Computed values

We ran PBE0@PBE on wurtzite GaN (P63mc) (at 10 GPa) and found that its calculated band gap is 4.01 eV. When GaN (hexagonal, P63mc) at ambient pressure is measured, the band gap is 3.4 eV. When a free-standing 2D crystal of moly disulfide (MoS₂) (uniaxially strained in-plane by -0.8%, normal to a shortest lattice vector) is calculated with non-SCC DFTB+LJ (tight binding), the lowest optical phonon at the zone centre (negative if imaginary) is 479.0 cm⁻¹. We ran DFT (PBE) on HfMo₃N₄ (P2/m, No. 10) and found that its volume is 10.5 Å³ per atom. We ran DFT (r2SCAN) on WReSSe₃ (P3m1, No. 156) (remark: doubtful: it includes the strain energy of another functional's geometry) and found that its formation energy is -0.40 eV per atom.